crystal & symmetry & case & theory & average volume per atom [Å^3/atom] \\
\hline
NaLiMn3O6 & C2 & +2% uniaxial strain along [100] & DFT (PBEsol) & 10.6 \\
NbSbBr & P3m1 & - & DFT-LDA & 22.7 \\